Relaxed structures from a DFT study of As on Ti's site at the top of the slip by 1/3[-12-10] on (10-10) in Ti (P63/mmc)

They can include metastable forms and reference structures, such as a clean host or a free molecule. Learned potentials proposed many of the starting structures, and made any amorphous part.

A guest at one site (AsTi143, net moment 1.4 μB), relaxed in r2SCAN with the slip held:
144
Lattice="5.8718 -9.2776 0 5.8718 9.2776 0 0.4404 0 23.0666" pbc="T T T"
Ti 5.873 -5.797 0.77
Ti 2.935 -1.161 0.768
Ti 5.873 -1.157 0.778
Ti 8.806 -1.158 0.781
Ti 2.935 3.481 0.768
Ti 5.873 3.477 0.778
Ti 8.806 3.477 0.781
Ti 5.873 8.116 0.77
Ti 4.405 -3.479 1.642
Ti 7.338 -3.468 1.645
Ti 1.468 1.16 1.642
Ti 4.403 1.16 1.643
Ti 10.277 1.16 1.644
Ti 4.405 5.799 1.642
Ti 7.338 5.788 1.645
Ti 7.339 1.16 1.662
Ti 4.406 -5.804 3.312
Ti 7.342 -5.788 3.302
Ti 1.47 -1.17 3.302
Ti 4.401 -1.161 3.307
Ti 7.338 -1.155 3.343
Ti 10.278 -1.154 3.312
Ti 4.401 3.48 3.307
Ti 7.338 3.474 3.343
Ti 5.881 -8.118 4.206
Ti 2.945 -3.493 4.199
Ti 5.862 -3.461 4.211
Ti 8.817 -3.465 4.199
Ti 2.936 1.16 4.197
Ti 5.86 1.16 4.226
Ti 8.813 1.16 4.228
Ti 5.862 5.78 4.211
Ti 5.882 -5.784 5.824
Ti 2.934 -1.182 5.8
Ti 2.934 3.501 5.8
Ti 5.882 8.104 5.824
Ti 8.825 -1.154 5.866
Ti 5.847 -1.142 5.888
Ti 5.847 3.461 5.888
Ti 8.825 3.474 5.866
Ti 4.408 -3.442 6.811
Ti 7.336 -3.446 6.75
Ti 1.475 1.16 6.765
Ti 4.358 1.16 6.804
Ti 7.345 1.16 6.802
Ti 10.309 1.16 6.789
Ti 4.408 5.761 6.811
Ti 7.336 5.766 6.75
Ti 4.455 -5.806 8.329
Ti 7.343 -5.751 8.258
Ti 1.471 -1.207 8.258
Ti 10.327 -1.152 8.329
Ti 4.338 -1.118 8.445
Ti 7.35 -1.131 8.369
Ti 4.338 3.437 8.445
Ti 7.35 3.451 8.369
As 2.782 1.16 9.21
Ti 2.936 -3.458 9.348
Ti 8.808 -3.501 9.348
Ti 5.887 -3.439 9.395
Ti 5.887 5.759 9.395
Ti 5.909 -8.118 9.476
Ti 5.891 1.16 9.467
Ti 8.875 1.16 9.46
Ti 7.735 -5.856 10.899
Ti 1.863 -1.102 10.899
Ti 4.797 -5.791 10.963
Ti 7.765 -1.178 11.019
Ti 10.668 -1.167 10.963
Ti 7.765 3.497 11.019
Ti 4.952 -1.216 11.136
Ti 4.952 3.536 11.136
Ti 3.393 1.16 11.833
Ti 3.38 -3.46 12.035
Ti 9.252 -3.498 12.035
Ti 6.2 -8.118 12.137
Ti 6.355 -3.526 12.061
Ti 6.329 1.16 12.087
Ti 9.233 1.16 12.11
Ti 6.355 5.845 12.061
Ti 6.295 -5.782 13.622
Ti 6.353 -1.173 13.648
Ti 9.261 -1.177 13.613
Ti 3.341 -1.122 13.554
Ti 3.341 3.441 13.554
Ti 6.353 3.492 13.648
Ti 9.261 3.496 13.613
Ti 6.295 8.102 13.622
Ti 4.837 -3.446 14.528
Ti 1.904 1.16 14.493
Ti 4.827 1.16 14.487
Ti 4.837 5.766 14.528
Ti 7.801 -3.488 14.563
Ti 7.783 1.16 14.578
Ti 10.708 1.16 14.599
Ti 7.801 5.808 14.563
Ti 4.839 -5.78 16.186
Ti 7.783 -5.813 16.17
Ti 4.835 -1.15 16.17
Ti 7.791 -1.165 16.201
Ti 10.711 -1.178 16.186
Ti 1.912 -1.146 16.17
Ti 4.835 3.47 16.17
Ti 7.791 3.484 16.201
Ti 6.309 -8.118 17.074
Ti 3.377 -3.471 17.083
Ti 6.316 -3.477 17.062
Ti 9.249 -3.487 17.083
Ti 3.377 1.16 17.054
Ti 6.302 1.16 17.06
Ti 9.252 1.16 17.096
Ti 6.316 5.796 17.062
Ti 6.313 -5.795 18.741
Ti 3.375 -1.151 18.74
Ti 6.309 -1.159 18.741
Ti 3.375 3.471 18.74
Ti 6.309 3.478 18.741
Ti 6.313 8.114 18.741
Ti 9.252 -1.164 18.755
Ti 9.252 3.484 18.755
Ti 4.845 -3.476 19.615
Ti 7.781 -3.478 19.615
Ti 1.906 1.16 19.611
Ti 4.845 1.16 19.613
Ti 7.777 1.16 19.614
Ti 10.718 1.16 19.623
Ti 4.845 5.796 19.615
Ti 7.781 5.797 19.615
Ti 4.847 -5.797 21.299
Ti 7.781 -5.799 21.293
Ti 1.909 -1.159 21.293
Ti 4.844 -1.158 21.296
Ti 7.778 -1.159 21.298
Ti 10.718 -1.161 21.299
Ti 4.844 3.478 21.296
Ti 7.778 3.479 21.298
Ti 6.314 -8.118 22.161
Ti 3.376 -3.483 22.159
Ti 6.313 -3.476 22.159
Ti 9.248 -3.475 22.159
Ti 3.376 1.16 22.156
Ti 6.313 1.16 22.163
Ti 9.246 1.16 22.163
Ti 6.313 5.796 22.159

A guest at one site (AsTi143, net moment 1.1 μB), relaxed in r2SCAN with the slip held:
144
Lattice="5.8718 -9.2776 0 5.8718 9.2776 0 0.4404 0 23.0666" pbc="T T T"
Ti 5.868 -5.799 0.79
Ti 2.935 -1.16 0.779
Ti 5.873 -1.158 0.778
Ti 8.807 -1.159 0.779
Ti 2.939 3.479 0.788
Ti 5.867 3.479 0.788
Ti 8.814 3.479 0.789
Ti 5.873 8.117 0.778
Ti 7.339 -3.488 1.65
Ti 1.467 1.169 1.65
Ti 7.34 1.162 1.644
Ti 7.34 5.796 1.644
Ti 4.408 -3.476 1.658
Ti 4.4 1.157 1.656
Ti 10.279 1.157 1.658
Ti 4.4 5.801 1.656
Ti 4.404 -5.799 3.338
Ti 7.339 -5.799 3.347
Ti 1.467 -1.153 3.305
Ti 4.405 -1.16 3.339
Ti 7.339 -1.167 3.305
Ti 10.277 -1.159 3.339
Ti 4.403 3.479 3.335
Ti 7.341 3.479 3.328
Ti 5.879 -8.109 4.231
Ti 2.923 -3.477 4.205
Ti 5.879 -3.488 4.231
Ti 8.802 -3.485 4.225
Ti 2.93 1.166 4.225
Ti 5.884 1.16 4.202
Ti 8.795 1.157 4.205
Ti 5.884 5.798 4.202
Ti 5.899 -1.174 5.84
Ti 8.778 -1.183 5.841
Ti 2.906 -1.136 5.841
Ti 5.899 8.132 5.84
Ti 5.869 -5.799 5.903
Ti 2.947 3.479 5.896
Ti 5.875 3.479 5.873
Ti 8.803 3.479 5.869
Ti 4.363 -3.445 6.732
Ti 4.44 1.137 6.733
Ti 10.235 1.126 6.732
Ti 4.44 5.822 6.733
Ti 7.335 -3.504 6.825
Ti 1.463 1.184 6.825
Ti 7.349 1.16 6.775
Ti 7.349 5.798 6.775
Ti 4.483 -5.799 8.311
As 7.36 -5.799 8.346
Ti 4.407 -1.174 8.34
Ti 7.335 -1.183 8.327
Ti 1.463 -1.136 8.327
Ti 10.279 -1.146 8.34
Ti 4.308 3.479 8.317
Ti 7.338 3.479 8.388
Ti 8.809 -3.452 9.346
Ti 2.937 1.133 9.346
Ti 5.824 1.187 9.348
Ti 5.824 5.771 9.348
Ti 5.881 -8.088 9.377
Ti 2.973 -3.505 9.413
Ti 5.881 -3.509 9.377
Ti 8.845 1.185 9.413
Ti 4.772 -5.799 11.006
Ti 7.78 -5.799 10.979
Ti 4.841 -1.157 10.978
Ti 7.781 -1.175 10.999
Ti 10.713 -1.163 10.978
Ti 1.909 -1.144 10.999
Ti 4.878 3.479 11.01
Ti 7.823 3.479 11.076
Ti 6.303 -8.102 12.033
Ti 6.303 -3.495 12.033
Ti 9.241 -3.505 11.996
Ti 3.37 1.185 11.996
Ti 6.326 1.158 12.02
Ti 6.326 5.8 12.02
Ti 3.378 -3.458 12.068
Ti 9.25 1.139 12.068
Ti 6.312 -5.799 13.624
Ti 6.311 -1.161 13.597
Ti 9.248 -1.181 13.605
Ti 3.376 -1.139 13.605
Ti 3.369 3.479 13.609
Ti 6.315 3.479 13.629
Ti 9.256 3.479 13.637
Ti 6.311 8.119 13.597
Ti 4.843 -3.474 14.548
Ti 7.78 -3.482 14.535
Ti 1.909 1.163 14.535
Ti 4.847 1.163 14.527
Ti 7.779 1.156 14.544
Ti 10.714 1.154 14.548
Ti 4.847 5.795 14.527
Ti 7.779 5.802 14.544
Ti 4.847 -5.799 16.192
Ti 7.781 -5.799 16.181
Ti 1.907 -1.157 16.175
Ti 4.845 -1.154 16.177
Ti 7.778 -1.162 16.175
Ti 10.717 -1.166 16.177
Ti 4.841 3.479 16.18
Ti 7.782 3.479 16.19
Ti 6.314 -8.119 17.072
Ti 3.376 -3.477 17.073
Ti 6.314 -3.478 17.072
Ti 9.247 -3.478 17.066
Ti 3.375 1.158 17.066
Ti 6.311 1.162 17.069
Ti 9.248 1.158 17.073
Ti 6.311 5.796 17.069
Ti 6.313 -5.799 18.749
Ti 3.375 -1.157 18.744
Ti 6.313 -1.159 18.743
Ti 9.247 -1.162 18.744
Ti 3.377 3.479 18.744
Ti 6.311 3.479 18.749
Ti 6.313 8.117 18.743
Ti 9.248 3.479 18.75
Ti 4.844 -3.478 19.617
Ti 7.78 -3.481 19.619
Ti 1.908 1.162 19.619
Ti 4.844 1.159 19.616
Ti 7.78 1.16 19.617
Ti 10.716 1.159 19.617
Ti 4.844 5.799 19.616
Ti 7.78 5.798 19.617
Ti 4.846 -5.799 21.301
Ti 7.781 -5.799 21.309
Ti 1.908 -1.16 21.298
Ti 4.844 -1.159 21.299
Ti 7.78 -1.159 21.298
Ti 10.716 -1.16 21.299
Ti 4.842 3.479 21.301
Ti 7.78 3.479 21.307
Ti 6.311 -8.117 22.167
Ti 3.379 -3.48 22.165
Ti 6.311 -3.48 22.167
Ti 9.249 -3.479 22.167
Ti 3.377 1.159 22.167
Ti 6.31 1.161 22.164
Ti 9.251 1.16 22.165
Ti 6.31 5.797 22.164

A guest at one site (AsTi143, net moment 0.9 μB), relaxed in r2SCAN with the slip held:
144
Lattice="5.8718 -9.2776 0 5.8718 9.2776 0 0.4404 0 23.0666" pbc="T T T"
Ti 5.872 -5.793 0.764
Ti 2.934 -1.162 0.764
Ti 5.871 -1.155 0.792
Ti 8.809 -1.156 0.785
Ti 2.934 3.481 0.764
Ti 5.871 3.475 0.792
Ti 8.809 3.476 0.785
Ti 5.872 8.112 0.764
Ti 7.341 -3.465 1.64
Ti 1.466 1.16 1.638
Ti 7.341 5.784 1.64
Ti 4.4 -3.476 1.654
Ti 4.396 1.16 1.655
Ti 7.345 1.16 1.664
Ti 10.284 1.16 1.655
Ti 4.4 5.795 1.654
Ti 4.416 -5.799 3.327
Ti 7.34 -5.771 3.272
Ti 1.469 -1.187 3.272
Ti 4.387 -1.156 3.336
Ti 10.288 -1.159 3.327
Ti 7.344 -1.147 3.346
Ti 4.387 3.475 3.336
Ti 7.344 3.466 3.346
Ti 5.916 -8.118 4.215
Ti 2.937 -3.469 4.222
Ti 5.864 -3.483 4.207
Ti 8.809 -3.489 4.222
Ti 2.893 1.16 4.217
Ti 5.851 1.16 4.219
Ti 8.842 1.16 4.234
Ti 5.864 5.802 4.207
Ti 5.901 -5.82 5.848
Ti 5.901 8.139 5.848
Ti 8.838 -1.153 5.867
Ti 2.899 -1.136 5.88
Ti 5.849 -1.15 5.856
Ti 2.899 3.455 5.88
Ti 5.849 3.469 5.856
Ti 8.838 3.473 5.867
As 1.469 1.16 6.712
Ti 4.411 -3.467 6.758
Ti 7.315 -3.489 6.755
Ti 4.364 1.16 6.829
Ti 7.333 1.16 6.772
Ti 4.411 5.786 6.758
Ti 7.315 5.809 6.755
Ti 10.356 1.16 6.866
Ti 7.307 -5.822 8.256
Ti 7.344 -1.162 8.31
Ti 1.435 -1.136 8.256
Ti 7.344 3.481 8.31
Ti 4.357 -5.742 8.399
Ti 4.479 -1.179 8.424
Ti 10.229 -1.216 8.399
Ti 4.479 3.498 8.424
Ti 2.888 1.16 9.221
Ti 8.759 -3.53 9.298
Ti 2.887 -3.428 9.298
Ti 8.81 1.16 9.341
Ti 5.89 -8.118 9.375
Ti 5.916 -3.497 9.458
Ti 5.909 1.16 9.453
Ti 5.916 5.816 9.458
Ti 7.76 -5.837 10.883
Ti 7.751 -1.179 10.94
Ti 1.888 -1.121 10.883
Ti 7.751 3.498 10.94
Ti 4.856 -5.808 11.064
Ti 4.882 -1.156 11.105
Ti 10.728 -1.15 11.064
Ti 4.882 3.475 11.105
Ti 6.312 -8.118 12.042
Ti 3.362 -3.468 11.986
Ti 9.234 -3.49 11.986
Ti 3.373 1.16 11.975
Ti 9.214 1.16 12.026
Ti 6.332 -3.494 12.095
Ti 6.337 1.16 12.103
Ti 6.332 5.814 12.095
Ti 6.327 -5.808 13.626
Ti 3.357 -1.155 13.596
Ti 6.333 -1.16 13.643
Ti 9.232 -1.167 13.598
Ti 3.357 3.475 13.596
Ti 6.333 3.48 13.643
Ti 9.232 3.487 13.598
Ti 6.327 8.127 13.626
Ti 4.841 -3.476 14.527
Ti 1.916 1.16 14.534
Ti 4.837 1.16 14.528
Ti 10.707 1.16 14.521
Ti 4.841 5.795 14.527
Ti 7.785 -3.484 14.552
Ti 7.787 1.16 14.571
Ti 7.785 5.803 14.552
Ti 4.838 -5.799 16.17
Ti 7.785 -5.803 16.185
Ti 1.913 -1.155 16.185
Ti 4.84 -1.159 16.176
Ti 7.786 -1.164 16.197
Ti 10.71 -1.159 16.17
Ti 4.84 3.478 16.176
Ti 7.786 3.484 16.197
Ti 6.307 -8.118 17.061
Ti 3.381 -3.477 17.075
Ti 6.308 -3.481 17.066
Ti 9.252 -3.481 17.075
Ti 3.38 1.16 17.074
Ti 6.31 1.16 17.068
Ti 9.251 1.16 17.082
Ti 6.308 5.8 17.066
Ti 6.31 -5.8 18.741
Ti 3.377 -1.159 18.747
Ti 6.31 -1.16 18.745
Ti 9.252 -1.161 18.749
Ti 3.377 3.478 18.747
Ti 6.31 3.479 18.745
Ti 9.252 3.48 18.749
Ti 6.31 8.119 18.741
Ti 4.845 -3.478 19.618
Ti 7.779 -3.475 19.613
Ti 1.907 1.16 19.613
Ti 4.846 1.16 19.619
Ti 7.78 1.16 19.62
Ti 10.716 1.16 19.619
Ti 4.845 5.797 19.618
Ti 7.779 5.795 19.613
Ti 4.845 -5.799 21.298
Ti 7.779 -5.795 21.293
Ti 1.907 -1.163 21.293
Ti 4.845 -1.158 21.3
Ti 7.78 -1.158 21.305
Ti 10.717 -1.16 21.298
Ti 4.845 3.478 21.3
Ti 7.78 3.477 21.305
Ti 6.314 -8.118 22.161
Ti 3.378 -3.484 22.161
Ti 6.31 -3.472 22.163
Ti 9.25 -3.474 22.161
Ti 3.374 1.16 22.158
Ti 6.311 1.16 22.175
Ti 9.251 1.16 22.171
Ti 6.31 5.791 22.163

A guest at one site (AsTi143), relaxed in r2SCAN with the slip held:
144
Lattice="5.8718 -9.2776 0 5.8718 9.2776 0 0.4404 0 23.0666" pbc="T T T"
Ti 5.924 -5.799 0.738
Ti 5.818 3.479 0.737
Ti 2.936 -1.163 0.764
Ti 5.872 -1.16 0.793
Ti 8.808 -1.157 0.764
As 2.936 3.479 0.79
Ti 8.808 3.479 0.765
Ti 5.872 8.118 0.793
Ti 4.427 -3.486 1.633
Ti 7.384 -3.495 1.615
Ti 1.512 1.175 1.615
Ti 4.36 1.174 1.614
Ti 7.316 1.167 1.632
Ti 10.299 1.167 1.633
Ti 4.36 5.784 1.614
Ti 7.316 5.792 1.632
Ti 4.419 -5.799 3.301
Ti 7.391 -5.799 3.283
Ti 4.401 -1.15 3.302
Ti 7.343 -1.17 3.302
Ti 10.273 -1.169 3.302
Ti 1.471 -1.15 3.302
Ti 4.351 3.479 3.281
Ti 7.325 3.479 3.3
Ti 5.887 -8.114 4.18
Ti 2.936 -3.485 4.179
Ti 5.887 -3.483 4.18
Ti 5.856 1.163 4.179
Ti 8.807 1.166 4.179
Ti 5.856 5.796 4.179
Ti 8.808 -3.459 4.266
Ti 2.936 1.139 4.266
Ti 5.89 -5.799 5.826
Ti 2.936 -1.175 5.847
Ti 5.872 -1.161 5.825
Ti 8.808 -1.145 5.847
Ti 2.937 3.479 5.849
Ti 5.853 3.479 5.82
Ti 8.807 3.479 5.818
Ti 5.872 8.119 5.825
Ti 4.407 -3.487 6.753
Ti 7.34 -3.474 6.788
Ti 1.469 1.155 6.788
Ti 4.405 1.153 6.789
Ti 7.335 1.165 6.752
Ti 10.279 1.167 6.753
Ti 4.405 5.806 6.789
Ti 7.335 5.794 6.752
Ti 4.405 -5.799 8.331
Ti 7.338 -5.799 8.344
Ti 1.464 -1.167 8.336
Ti 4.408 -1.17 8.339
Ti 7.336 -1.152 8.336
Ti 10.28 -1.149 8.339
Ti 4.408 3.479 8.338
Ti 7.335 3.479 8.317
Ti 5.868 -8.117 9.386
Ti 2.931 -3.484 9.366
Ti 5.868 -3.48 9.386
Ti 8.811 -3.475 9.392
Ti 2.939 1.156 9.392
Ti 5.878 1.16 9.392
Ti 8.803 1.164 9.366
Ti 5.878 5.798 9.392
Ti 4.849 -5.799 11.009
Ti 7.786 -5.799 11.016
Ti 1.908 -1.165 11.004
Ti 4.845 -1.162 11.009
Ti 7.78 -1.154 11.004
Ti 10.716 -1.157 11.009
Ti 4.842 3.479 11.009
Ti 7.773 3.479 10.989
Ti 3.375 -3.483 12.043
Ti 9.247 1.164 12.043
Ti 6.316 -8.118 12.053
Ti 6.316 -3.479 12.053
Ti 9.248 -3.479 12.057
Ti 3.376 1.16 12.057
Ti 6.309 1.16 12.057
Ti 6.309 5.798 12.057
Ti 6.314 -5.799 13.625
Ti 3.376 -1.163 13.619
Ti 6.312 -1.161 13.624
Ti 9.248 -1.157 13.619
Ti 3.378 3.479 13.631
Ti 6.311 3.479 13.622
Ti 9.246 3.479 13.622
Ti 6.312 8.119 13.624
Ti 4.846 -3.48 14.551
Ti 7.781 -3.479 14.558
Ti 1.909 1.16 14.558
Ti 4.844 1.159 14.559
Ti 7.779 1.16 14.552
Ti 10.717 1.161 14.551
Ti 4.844 5.799 14.559
Ti 7.779 5.799 14.552
Ti 4.848 -5.799 16.196
Ti 7.779 -5.799 16.2
Ti 1.911 -1.162 16.192
Ti 4.842 -1.163 16.192
Ti 7.782 -1.157 16.192
Ti 10.714 -1.157 16.192
Ti 4.847 3.479 16.2
Ti 7.775 3.479 16.197
Ti 6.317 -8.121 17.085
Ti 3.376 -3.481 17.075
Ti 6.317 -3.476 17.085
Ti 9.248 -3.488 17.084
Ti 3.376 1.169 17.084
Ti 6.307 1.156 17.086
Ti 9.248 1.161 17.075
Ti 6.307 5.802 17.086
Ti 9.248 -1.17 18.742
Ti 3.376 -1.15 18.742
Ti 6.312 -5.799 18.76
Ti 6.312 -1.16 18.771
Ti 3.376 3.479 18.778
Ti 6.313 3.479 18.76
Ti 9.248 3.479 18.756
Ti 6.312 8.118 18.771
Ti 4.836 -3.472 19.61
Ti 7.786 -3.493 19.643
Ti 1.914 1.173 19.643
Ti 4.839 1.173 19.643
Ti 7.788 1.152 19.61
Ti 10.708 1.152 19.61
Ti 4.839 5.785 19.643
Ti 7.788 5.806 19.61
Ti 4.849 -5.799 21.296
Ti 7.804 -1.187 21.299
Ti 10.693 -1.187 21.299
Ti 1.932 -1.132 21.299
Ti 4.821 -1.132 21.299
Ti 7.775 3.479 21.296
Ti 7.774 -5.799 21.37
Ti 4.85 3.479 21.37
Ti 6.258 -8.15 22.133
Ti 3.376 -3.475 22.133
Ti 6.258 -3.447 22.133
Ti 6.367 1.127 22.133
Ti 9.248 1.156 22.133
Ti 6.367 5.831 22.133
Ti 9.248 -3.508 22.216
Ti 3.376 1.188 22.216

A guest at one site (AsTi143, net moment 0.1 μB), relaxed in r2SCAN with the slip held:
144
Lattice="5.8718 -9.2776 0 5.8718 9.2776 0 0.4404 0 23.0666" pbc="T T T"
Ti 5.924 -5.799 0.744
Ti 2.882 3.479 0.742
Ti 2.934 -1.151 0.759
Ti 5.874 -1.168 0.759
Ti 8.806 -1.168 0.759
Ti 5.856 3.479 0.755
Ti 8.823 3.479 0.756
Ti 5.874 8.126 0.759
Ti 4.419 -3.484 1.619
Ti 4.388 1.164 1.619
Ti 7.34 1.168 1.621
Ti 10.291 1.164 1.619
Ti 4.388 5.794 1.619
Ti 7.34 5.79 1.621
Ti 7.34 -3.454 1.699
Ti 1.468 1.134 1.699
Ti 4.416 -5.799 3.3
Ti 7.34 -5.799 3.317
Ti 1.468 -1.173 3.322
Ti 4.404 -1.16 3.3
Ti 10.276 -1.159 3.3
Ti 7.34 -1.146 3.322
Ti 4.391 3.479 3.298
Ti 7.34 3.479 3.295
Ti 5.872 -8.122 4.217
Ti 2.938 -3.484 4.189
Ti 5.872 -3.475 4.217
Ti 8.808 -3.474 4.217
Ti 2.936 1.155 4.217
Ti 5.869 1.164 4.188
Ti 8.81 1.165 4.189
Ti 5.869 5.794 4.188
Ti 5.873 -5.799 5.844
Ti 2.94 -1.168 5.84
Ti 5.868 -1.152 5.839
Ti 8.812 -1.152 5.84
Ti 2.935 3.479 5.842
Ti 5.867 3.479 5.826
Ti 8.811 3.479 5.828
Ti 5.868 8.111 5.839
Ti 4.404 -3.481 6.775
Ti 7.34 -3.475 6.779
Ti 1.468 1.155 6.779
Ti 4.404 1.16 6.775
Ti 7.339 1.163 6.763
Ti 10.276 1.162 6.775
Ti 4.404 5.799 6.775
Ti 7.339 5.795 6.763
Ti 4.4 -5.799 8.345
Ti 7.341 -5.799 8.345
Ti 1.469 -1.164 8.343
Ti 4.405 -1.161 8.343
Ti 7.34 -1.155 8.343
Ti 10.276 -1.159 8.343
Ti 4.407 3.479 8.337
Ti 7.337 3.479 8.335
Ti 5.872 -8.117 9.39
Ti 2.933 -3.48 9.384
Ti 5.872 -3.48 9.39
Ti 8.81 -3.48 9.392
Ti 2.938 1.16 9.392
Ti 5.873 1.16 9.386
Ti 8.805 1.161 9.384
Ti 5.873 5.798 9.386
Ti 4.848 -5.799 11.017
Ti 7.781 -5.799 11.019
Ti 1.908 -1.163 11.011
Ti 4.844 -1.159 11.012
Ti 7.78 -1.156 11.011
Ti 10.716 -1.16 11.012
Ti 4.841 3.479 11.008
Ti 7.78 3.479 11.011
Ti 6.313 -8.118 12.059
Ti 3.379 -3.48 12.052
Ti 6.313 -3.479 12.059
Ti 9.248 -3.48 12.061
Ti 3.376 1.16 12.061
Ti 6.309 1.161 12.054
Ti 9.25 1.161 12.052
Ti 6.309 5.797 12.054
Ti 6.312 -5.799 13.632
Ti 3.375 -1.162 13.625
Ti 6.313 -1.158 13.625
Ti 9.247 -1.158 13.625
Ti 3.378 3.479 13.631
Ti 6.307 3.479 13.629
Ti 9.252 3.479 13.63
Ti 6.313 8.117 13.625
Ti 7.78 1.16 14.547
Ti 7.78 5.798 14.547
Ti 4.849 -3.477 14.559
Ti 7.781 -3.488 14.558
Ti 1.909 1.168 14.558
Ti 4.839 1.157 14.559
Ti 10.721 1.157 14.559
Ti 4.839 5.802 14.559
Ti 4.843 -5.799 16.199
Ti 7.78 -5.799 16.217
Ti 1.908 -1.15 16.181
Ti 4.844 -1.16 16.209
Ti 7.78 -1.169 16.181
Ti 10.716 -1.16 16.209
Ti 4.845 3.479 16.198
Ti 7.78 3.479 16.193
Ti 6.317 -8.106 17.099
Ti 3.369 -3.472 17.068
Ti 6.317 -3.491 17.099
Ti 9.242 -3.491 17.1
Ti 3.371 1.172 17.1
Ti 6.321 1.153 17.068
Ti 9.24 1.152 17.068
Ti 6.321 5.806 17.068
Ti 6.336 -1.187 18.747
Ti 9.225 -1.186 18.748
Ti 3.353 -1.134 18.748
Ti 6.308 3.479 18.743
Ti 9.251 3.479 18.743
Ti 6.336 8.145 18.747
Ti 6.304 -5.799 18.816
Ti 3.385 3.479 18.815
Ti 4.79 -3.446 19.591
Ti 4.898 1.126 19.59
Ti 10.662 1.127 19.591
Ti 7.78 1.155 19.592
Ti 4.898 5.832 19.59
Ti 7.78 5.803 19.592
Ti 7.78 -3.509 19.671
Ti 1.909 1.189 19.671
Ti 4.894 -5.799 21.259
As 7.78 -5.799 21.306
Ti 1.908 -1.159 21.289
Ti 4.845 -1.16 21.318
Ti 7.78 -1.161 21.289
Ti 10.716 -1.159 21.318
Ti 4.794 3.479 21.258
Ti 7.78 3.479 21.287
Ti 6.355 -8.1 22.132
Ti 3.397 -3.485 22.147
Ti 6.355 -3.497 22.132
Ti 9.205 -3.496 22.131
Ti 3.333 1.177 22.131
Ti 6.291 1.166 22.147
Ti 9.269 1.166 22.147
Ti 6.291 5.792 22.147
